According to transition-state theory on rev-vdW-DF2//r²SCAN+rVV10, the reaction C4H10O3P* + H2O → BuPO3H2 + OH* at a full inhibitor layer of butylphosphonic acid (bound by BuPO3H2 + OH* → PC4H10O3* + H2O; 4.5 per nm²) on hydroxylated m-ZrO₂(-111) with 4.5 bridging OH/nm² (1.33 nm² supercell, gas pressure 10 Pa) (remark: r2SCAN+rVV10 missed its lab check on layers' densities and losses; other bonds change too; the reference surface relaxed to a lower form) has an Arrhenius-form activation energy for release of the gaseous product from the surface at 250 °C of 1.26 eV and a lg(k_des/s⁻¹) for gaseous product desorption, T = 250 °C of 8.7. According to r²SCAN, N on O's site in a stack of orthorhombic Hf0.5Zr0.5O2 between W(001) electrodes with 6.0 more O per nm² (in the electrode's outer plane at interface 1, at a site bonded to 1 W + 2 Zr, 7.5×10¹³ per cm²) (remark: one site in one model; the defect moves or rebonds away from this site; includes another atom's leaving its site; includes a wider rearrangement of the stack; only its sign was checked against measurements) has a ΔΦB,n (> 0 when the effective work function increases) of -0.12 eV. According to r²SCAN, an In atom (bonded to 5 O; 2.72 Å from the defect) at an O vacancy (charge +2; the missing O was bonded to 3 In; nearest metals In at 2.3 Å, In at 2.5 Å, In at 2.7 Å, Ga at 3.3 Å and Ga at 3.9 Å) in amorphous 1:2:1 indium-gallium-zinc oxide (remark: such values missed their lab check, which had only other elements; a learned potential made the glass) has an indium-115 quadrupolar coupling C_Q of -274 MHz and a quadrupolar asymmetry parameter ηQ of 0.18. According to DD-r²SCAN, a defect pair of a vacant In site and a substitutional N impurity at the O site in cubic diindium trioxide (lowest-energy structure taken separately for each charge) (remark: not checked against measurements) has an Ω_rel at q = 0 of 2.6 Å³. At the PBEsol on r²SCAN+rVV10 geometries level, an anatase TiO₂ supercell of 8 formula units with 1 Be and 1 W substituting for Ti (lowest-energy configuration found, zero stress, space group P1, axes of the ideal anatase cell with a ≤ b) (remark: this method missed its lab check) shows a high-frequency dielectric constant along a of 6.16, a b-axis optical permittivity of 6.26 and a clamped-ion dielectric constant in the c direction of 5.78. At the DD-PBE0 level, interstitial H in amorphous InGaZnO4 (168-atom sample no. 1) (remark: a learned potential made the glass; the activation energy is too high, to judge by measurements; the highest saddle's energy is only estimated) shows a long-range migration barrier from the lowest-energy site, charge state +1 of 1.49 eV. At the PBE0-D3(BJ)/SMD//B3LYP-D4 with no outer waters level, Ag(H₂O)₅+ + C₂H₃N₃ = Ag(C₂H₃N₃)(H₂O)₂+ + 3 H₂O (in water) (ligand, in any protonation state: 1,2,4-triazole) (remark: the same calculation in ωB97M-V/SMD missed its lab check; the method's mean absolute error on like measurements is 8.8 log units; a structure keeps a stray imaginary mode) shows a log10 of the complex formation constant at 25 °C of 5.7. At the RPBE level, Co(0001) with 1/4 ML of substitutional Zn in the topmost layer (remark: the added element's arrangement is assumed) shows a first moment of the d-projected DOS of top-layer Co, relative to the Fermi level of -1.41 eV and a first moment of the d-projected DOS of top-layer Zn, relative to the Fermi level of -6.64 eV. At the r²SCAN + defect scattering theory level, an interstitial C atom in copper (#225) shows a residual resistivity per atomic percent in the dilute limit of 8.23 μΩ cm per at.%. At the r²SCAN+rVV10 level, In/Ta-substituted SrTiO₃ in the perovskite structure (1 Ti-site In and 1 Ti-site Ta per 4 f.u.) (stress-free P1 cell, most stable ordering found, pseudocubic frame with a ≤ b ≤ c) (remark: not checked against measurements; the cell is polar, so this may be a frozen ferroelectric's response; omits the quantum motion that keeps real SrTiO3 non-polar; includes local shifts around the defects) shows a polarization estimated from nominal ionic charges of 10.1 μC/cm2. At the rev-vdW-DF2 level, Ir(211) with adsorbed CH₃CHCH₂ shows a ΔZPVE on adsorption of 0.01 eV, a Bader charge on the adsorbate (net) of -0.08 e, an adsorption-induced work function shift Δφ for a surface area of 1.09 nm² per adsorbate of -0.51 eV and an ω_max of the adsorbate (harmonic) of 3004 cm⁻¹. At the PBEsol on rescaled r²SCAN geometries level, a freestanding nanowire (growth direction [001], diameter 1 nm) of titanium disilicide (#70) (a shortest and c longest, Ti₁₆Si₃₂ per period, 48 atoms in total, 300 K, current parallel to the wire) (remark: not checked against measurements; partly reconstructed from the ideal cut; functionals differ widely on its moments; the k-mesh may miscount a channel) shows a G_ball of 1.65 G₀, a ballistic conductance normalised to cross-sectional area of 0.164 ×10¹⁵ S/m², a specific ballistic conductance (G/A) divided by its bulk value of 0.305, a σ/σ_bulk (same constant τ) of 0.0563 and a G↑/(G↑ + G↓) in the ballistic limit (↑ = majority spin) of 45 %. According to r²SCAN+rVV10 with HSE06 band edges + a polaron self-interaction correction, a substitutional Ba impurity at the B site in hexagonal boron nitride (under the most favourable growth conditions for the dopant, Δμ_Ba = -1.22 eV and Δμ_B = -1.77 eV relative to the elemental phases) (remark: not converged with the cell's size; not checked against measurements) has a defect formation energy at the valence band maximum (q = 0) of 5.93 eV. According to LAK on r²SCAN geometries, a Ga atom (bonded to 6 O at 1.92 to 2.17 Å) in amorphous 3:2:1 indium-gallium-zinc oxide (non-defective cell, melt-quench realization 2) (remark: such values missed their lab check; a learned potential made the glass) has a nuclear quadrupole coupling constant C_Q of ⁷¹Ga of -6.8 MHz. At the B3LYP-D4/C-PCM level, the aqueous-phase hydrolysis of the Ge-Si linkage by water in the Ge(SiH₃)₂F-SiH₃ cluster representing SiGe (3 additional explicit water molecules, pure water, associative mechanism) (remark: this method missed its lab check; ωB97M-V's barriers for Ge and SiGe are far above those from measured etch rates) shows a ΔG(lower → upper point) at T = 25 °C using the barrier-determining pair from ωB97M-V of 171.0 kJ mol⁻¹. At the LDA on r²SCAN+rVV10 geometries level, a free-standing (10-10) film of 6 cation layers cut from wurtzite (P63mc) ZnO (2×1 cell, with 3 HF taken up on each face per 34 Å² cell) (remark: not checked against measurements) shows a surface energy σ (mean of both faces, relative to the crystal and free HF at 0 K) of -0.96 J m⁻², an energy relative to bulk wurtzite (P63mc) and isolated HF at 0 K of -168.4 meV per cation and a [E(slab + n HF) − E(bare slab) − n E(HF)]/n of -1.466 eV. At the r²SCAN ΔSCF on r²SCAN+rVV10 geometries level, a Cl atom (bonded to Al; one of 3 alike) of intact adsorbed AlCl3 on SiO₂(0001) (α-quartz, 9.7 geminal silanols/nm²) (at a coverage of 0.70/nm²) (remark: its lab check passed, but had no case like this) shows a binding energy Eb of the chlorine 2p3/2 level with respect to the vacuum level of the surface without adsorbates (calibrated to one measured line) of 204.76 eV. At the ωB97M-V//r²SCAN+rVV10 level, the reaction SnCl* + F* + SiCl4(g) → SnCl2* + SiFCl3(g) at a top Sn atom (originally bonded to 5 O and 1 F) on fluorinated rutile SnO2(110), with 9.3 F per nm² (1.29 nm² cell) (remark: not checked against measurements; a state may be metastable; sensitive to the slab's thickness) shows a reaction energy of the ligand's uptake of 2.05 eV. At the rev-vdW-DF2 level, a 3-atom Ir cluster on β-Si3N4(0001) with 6.0 Si-H and 6.0 NH per nm² (lowest-energy motif found, surface reactions not excluded) (remark: the same calculation in r2SCAN+rVV10 missed its lab check; it reacts with the surface, and a lower structure may well be missing) shows a per-atom dissociation energy of the supported cluster into isolated adatoms of 1.48 eV, an E/atom above the bulk metal of 2.06 eV and an Eb = (E_slab + n E_atom − E_cluster/slab)/n of 5.65 eV. At the PBE0-D3(BJ) on r²SCAN+rVV10 geometries level, one NH3 molecule in Si₃₂P₄O₇₄ supercell representing PSG with Si/P = 8 (at the minimum-energy site of one simulation cell, centre 2.05 Å from the closest atom of the guest-free glass, closest contact N···Si = 1.99 Å) (remark: not checked against measurements; the glass is a bond-switching model) shows a solution energy E_sol (gas-phase reference, negative = bound) of -0.73 eV. At the vdW-DF2 level, InMe3 adsorbed on TiN(111), with a full layer of O in the places of the next N, and H on one O in three (molecular adsorption, coverage 1.08 nm⁻²) (remark: not checked against measurements; an idealized termination) shows an electronic adsorption energy ΔE_ads, exothermic negative of -0.93 eV. At the HISS level, a Si vacancy near the interface of SiO2 on the polar faces of 4H-SiC (5.8 Å into the 4H-SiC from interface 1, the Si face, (0001), of 4H-SiC against SiO2, at a site bonded to 4 C) (remark: one site in one model; a metastable level in HSE06; the same calculation in HSE06 missed its lab check) shows an Et − Ev (-1/-2), 4H-SiC of 2.73 eV. At the r²SCAN molecular dynamics level, one impact of a neutral 15 eV Ar atom on monolayer of MoS2 (incident along the normal, aimed at a point 0.1 Å from the middle of the widest gap between the top atoms, on a line that passes 1.73 Å from S at the top and 1.87 Å from S at the top, slab at 0 K, depths below the host's highest atom, negative above it) (remark: one trajectory, not a mean) shows a projectile kinetic energy at 1.3 fs of 15.02 eV, a projectile kinetic energy at 8.9 fs of 14.87 eV, a projectile kinetic energy at 16.7 fs of 13.88 eV, a projectile kinetic energy at 25 fs of 10.33 eV, a projectile kinetic energy at 33.2 fs of 5.00 eV and a projectile kinetic energy at 39 fs of 2.24 eV. At the r²SCAN level, the Σ67 (337)[1-10] symmetric tilt grain boundary in diamond-cubic C (remark: not checked against measurements; a lower structure may exist) shows an EGB of 3.333 J m⁻² and an excess volume per unit area of 0.36 angstrom.